Computed values

Au2Pd (space group I4/mmm) by HSE06 → calculated band-gap energy 0.0 eV
K3HF2 (space group Immm) by EV93 → hole effective mass (harmonic mean over directions) 2.954 m_0
LiFeF4 (space group Cmmm) by r²SCAN → calculated band-gap energy 2.1 eV
NbSi5C6 (space group P3m1) by PBEsol → atomic volume 11 Å3/atom